Simulation summary

Within HSE06 on r2SCAN geometries, a Zn atom (bonded to 5 O at 1.97 to 2.43 Å) in amorphous InGaZnO4 quenched at 270 K/ps (defect-free, melt-quenched sample 7) (remark: such values missed their lab check; a learned potential made the glass) is found to have a ⁶⁷Zn NMR quadrupolar coupling parameter C_Q of 19.5 MHz.